NbOsBe2 (Fm-3m), (100) surface by r2SCAN (remark: perhaps lowered by a distortion) => surface energy 2.28 J/m2
orthorhombic Mn3Nb8O16 (No. 53) by r2SCAN => density 5.92 g/cm³, states at Fermi level 0.225 per eV per atom
monoclinic Ba2Sc2(B2O5)(BO3)2 (No. 14) by r2SCAN with spin-orbit coupling, ΔSCF scaled to measurement => energy of Pb²⁺'s A band in absorption 4.86 eV
tetragonal Sr4AcAsSe4 (No. 139), (001)-oriented surface by r2SCAN+rVV10 => ionization potential 3.45 eV